First-principles data

Q: What does r2SCAN+rVV10 give for Gd-doped antipolar orthorhombic Pbca Hf0.5Zr0.5O2 with 12.5% Gd on the cation sites and 3.12% charge-compensating O vacancies on the O sites (polar-phase (111) in-plane lattice, ε_∥ = 0%, this phase in its lowest-energy epitaxial orientation, single quasirandom Hf14Zr14Gd4O62 supercell)?
A: The V/N_cation is 34.23 Å^3 and the σ_∥ (mean in-plane stress, tensile positive) is -0.7 GPa.

Q: What does r2SCAN+rVV10 give for AlN (wurtzite), Li content 12.5% and V content 12.5% of cation sites (fully relaxed, one Al36Li6V6N48 SQS, lowest unconstrained polarization switching pathway found for 48 f.u.)?
A: The volume per cation site at the transition state is 21.59 Å^3 and the axial ratio c/a of the saddle-point configuration is 1.594.

Q: What does r2SCAN+rVV10 give for Gd-doped antipolar orthorhombic Pbca ZrO2 with 12.5% Gd on the cation sites and 3.12% charge-compensating O vacancies on the O sites (polar-phase (111) in-plane lattice, ε_∥ = -2%, this phase in its lowest-energy epitaxial orientation, single quasirandom Zr28Gd4O62 supercell)?
A: The V/N_cation is 34.04 Å^3 and the σ_∥ (mean in-plane stress, tensile positive) is -5.5 GPa.

Task: estimate the r2SCAN+rVV10 result for polar orthorhombic (Pca21) HfO2 with Be on 3.12% of the cation sites and compensating vacancies on 1.56% of the O sites ((111) film at -2% biaxial strain, one quasi-random Hf31BeO63 cell, uniform polarization reversal through the tetragonal structure) (remark: the tetragonal structure is distorted).
Answer: volume per cation site at the transition state 32.78 Å^3 and computed band gap E_g (at the transition state) 4.8 eV

Task: estimate the r2SCAN+rVV10 result for tin-doped HfO2 in the polar Pca2_1 phase, Sn on 6.25% of cation sites ((111) film with ε_xx = ε_yy = 0% in the film plane, one Hf30Sn2O64 SQS supercell, homogeneous reversal, former spacer layers carrying the polarization afterwards and former polar layers acting as spacers).
Answer: volume per cation site at the transition state 34.74 Å^3 and computed band gap E_g (at the transition state) 4.9 eV

Task: estimate the r2SCAN+rVV10 result for antipolar orthorhombic (Pbca) ZrO2 with N on 3.12% of the anion sites and H on 3.12% of the anion sites (stress-free, Zr32O60N2H2 cell).
Answer: V/N_cation 33.75 Å^3

Task: estimate the r2SCAN+rVV10 result for Pca2₁ HfO2 with 12.5% Tb on cation sites, compensated by vacancies on 3.12% of O sites (unstressed, a single quasi-random Hf28Tb4O62 supercell, uniform P reversal in which polar and spacer layers trade places) (remark: 4f levels left out).
Answer: volume per cation site at the transition state 34.00 Å^3 and computed band gap E_g (at the transition state) 4.4 eV

Task: estimate the r2SCAN+rVV10 result for Pca2₁ HfO2 with 6.25% Er on cation sites, compensated by vacancies on 1.56% of O sites ((111) film with ε_xx = ε_yy = -2% in the film plane, one Hf30Er2O63 SQS supercell, homogeneous reversal, former spacer layers carrying the polarization afterwards and former polar layers acting as spacers) (remark: 4f levels left out).
Answer: volume per cation site at the transition state 32.97 Å^3 and computed band gap E_g (at the transition state) 4.2 eV